Task: estimate the r2SCAN+rVV10 result for the etch step (*O)3Si(CH3) + HF(g) → (*O)2SiF(CH3) + *OH (HF breaking the Si-O back bond) on a-SiO₂ with Si-CH₃ species at an areal density of 4.1 nm⁻² (at the Si atom initially coordinated to three O at 1.62, 1.64 and 1.67 Å and one C at 1.85 Å, breaking the 1.62 Å bond, 1.45 nm² supercell) (remark: may include the release of crowding strain; one patch of a glass that a learned potential made; one site of one small amorphous model).
Answer: newly formed Si–F bond distance in the product state 1.59 Å and newly formed O–H bond distance in the product state 0.96 Å